First-principles data

* In$_3$Ga$_2$AlN$_6$ (Cm), S replacing N (SN) (next to 3 Ga and 1 In), on 1 of 18 sublattice sites: PBE substitutional energy 0.53 eV
* NbC (I4/mmm), P substituting for C, under +1.6% of biaxial strain in the (001) plane, 1 in 16: PBEsol mean density of states in a window of roughly ±0.4 eV centred on E$_F$ 0.349 states/eV per atom
* TiMoSi$_4$ (F222), (110) surface plane, 8.2 Å slab: PBEsol (remark: doubtful: it includes the strain energy of another functional's geometry) E$_{surf}$ 2.67 J m-2
* Ni3Al4 (C2/m), (001) surface, 13.7 Å film: PBE E$_{surf}$ 1.40 J m-2
* Be3Ni (I4/mmm), (100) surface, 7.8 Å film: PET-OMat-S (machine-learned potential) E$_{surf}$ 2.33 J m-2
* CaBi$_2$ (Cmcm), (001) surface plane, 11.3 Å slab: PBEsol work function Φ 3.81 eV
* alpha-Bi, (11-20) surface plane, 11.5 Å slab: optB88-vdW work function Φ 4.24 eV [experimental value: Bi (R-3m): work function = 4.4 eV (average of many determinations)]
* gamma-brass Au$_5$Cd$_8$, neutral Cd monovacancy (VCd) (11-fold site), supercell of 26 atoms, under cadmium-rich conditions: PET-OMat-S (machine-learned potential) formation energy E$_f$ 0.07 eV
* TiMn2B6 (R-3m): MACE-MPA-0 (machine-learned potential) mixing enthalpy with respect to P6/mmm MnB$_2$ and P6/mmm TiB$_2$ 48.32 meV per atom
* W$_2$Mo$_2$S$_5$Se$_3$ (Cm), 2D slab, N = 2 layers: r2SCAN+rVV10 (remark: doubtful) valence band maximum below the vacuum level 4.81 eV
* PtPdSi (C2/m), (010) surface plane, 7.9 Å slab: PBEsol E$_{surf}$ 1.64 J m-2
* ilmenite-type MgGeO$_3$, (0001) surface plane, 13.8 Å slab: LDA (remark: doubtful: it includes the strain energy of another functional's geometry) E$_{surf}$ 1.29 J m-2
* PbSi$_4$C$_4$Sn (R3m), 2D slab, N = 2 layers: PBE (remark: doubtful) work function Φ 4.72 eV
* Li$_3$Mg$_2$ (C2/m), (001) surface plane, 8.9 Å slab: PBE mean density of states in a window of roughly ±0.2 eV centred on E$_F$ 0.527 states/eV per atom
* AlBP$_2$ (P3m1), (11-20) surface plane, 7.0 Å slab: HSE06@PBE calculated smallest direct gap 1.925 eV
* Ge, (111) surface plane, d$_{slab}$ = 19.7 Å, hydrogen termination: PBEsol valence band maximum below the vacuum level 4.33 eV
* Ti5SiN8 (I-4), neutral N interstitial, 28-atom cell: PBEsol maximum atom-resolved spin moment 0.307 μ_B
* In$_2$SbAs (P-4m2): PET-MAD-S 1.6 (machine-learned potential) average volume per atom 31.6 Å3/atom
* CoFe (P-6m2), (11-20) surface plane, 6.1 Å slab: PBE (remark: doubtful) maximum atom-resolved spin moment 2.864 μ_B
* LiTi$_2$O$_4$ (Imm2): r2SCAN mean density of states in a window of roughly ±0.4 eV centred on E$_F$ 0.224 states/eV per atom
* GeSb$_2$Se$_2$Te$_2$, As replacing Te (AsTe) (site 1 of 2) in a sheet, on 1 of 8 sublattice sites: rVV10 (remark: doubtful) work function Φ 5.76 eV
* Mg$_2$CdC$_3$N$_6$ (C2/m): LDA orientationally averaged effective hole mass (harmonic average) 1.007 mₑ, mixing enthalpy with respect to R-3m MgCN$_2$ and R-3m CdCN$_2$ 4.179 meV per atom
* Ga5P2As3 (Imm2): PBEsol bulk modulus 75 GPa
* Hg$_2$ZnTe$_3$ (Imm2), (100) surface plane, 9.1 Å slab: PBE valence band maximum below the vacuum level 5.06 eV